First-principles data

Q: What does vdW-DF-C09 give for BaO6PbSn2 [Amm2] (+0.8% biaxial strain in the (001) plane)?
A: The calculated band gap is 0.36 eV.

Task: estimate the PBE+D3 result for ordered In0.5Ga0.5S0.125Se0.875 [P3m1] (at 2 GPa).
Answer: calculated band gap 0.48 eV

Task: estimate the B3LYP result for O2SnZn [C2/m].
Answer: calculated band gap 1.83 eV

Q: What does HSE06@PBE give for ZrWO5 [Pm] (-3% biaxial strain in the (100) plane)?
A: The calculated band gap is 3.50 eV.

Task: estimate the HSE06 result for Ir2O8TiW [Pm].
Answer: calculated band gap 0.00 eV

Task: estimate the r2SCAN+rVV10 result for MnP-type nickel monosilicide (at 6 GPa).
Answer: calculated band gap 0.00 eV
In experiments on NiSi (Pnma) at ambient pressure, the band gap is 0 eV (metallic, no gap).

Q: What does PBE give for CoIr2NiSi4 [Pm]?
A: The calculated band gap is 0.00 eV.

Q: What does r2SCAN give for TiSi2O6 [C2] (-1.5% biaxial strain in the (001) plane)?
A: The calculated band gap is 4.61 eV.

Q: What does r2SCAN0 give for cubic strontium tin oxide [Pm-3m]?
A: The calculated band gap is 4.39 eV.
In experiments on SrSnO3 (Pnma), the band gap is 3.93 eV.

Task: estimate the HSE06@PBE result for 1T-hafnium(IV) sulfide (+2% uniaxial strain along [1-100]).
Answer: calculated band gap 1.75 eV
When unstrained HfS2 (P-3m1) is measured, the band gap is 1.96 eV.

Q: What does HSE06 give for PbSi7 [Amm2] (remark: doubtful: the gap is so narrow that the bands may be crossed or inverted)?
A: The calculated band gap is 0.13 eV.

Task: estimate the PBE+D3 result for Sn4Se5S3 [Cm] (-0.5% uniaxial strain along [100]).
Answer: calculated band gap 0.40 eV